Calculated properties

r2SCAN+rVV10 gives the reaction 1/2 H2(g) → H(surface) on H/ZnO(10-10) (wurtzite, 17.9 H nm⁻² on the clean surface) (cell area 1.34 nm²) (remark: not checked against measurements; a rebuilt layer, which a real surface needn't reach) a mean energy change of the reaction on going from zero to this coverage of -0.16 eV and a mean differential reaction energy over the coverage step from 11.9 per nm² to this coverage of 0.09 eV. RPBE//rev-vdW-DF2 gives the reaction SiCl2* → SiCl* + Cl* on Ni/Si-terminated NiSi(111) precovered with 3.5 Cl per nm² (A = 1.16 nm²) (remark: the saddle has no imaginary mode on a rigid slab; the surface itself rearranges; the layer rearranges into a higher form than its reference, and a lower one may exist; any barrier to entering the layer is left out) an apparent activation energy relative to the gas-phase reactant of -0.45 eV. r2SCAN predicts that Co_i in Cu2O [Pn-3m] has a nearest-neighbour distance dNN of Co (neighbour: O), charge +1 of 1.86 Å. r2SCAN with semicore states predicts that an O atom (bonded to 2 In and 2 Zn at 2.03 to 2.26 Å) in amorphous indium gallium zinc oxide with an atomic ratio of In:Ga:Zn = 4:2:3 (non-defective cell, melt-quench realization 4) (remark: such values missed their lab check; a learned potential made the glass) has a ¹⁷O quadrupolar coupling constant C_Q of 2.42 MHz.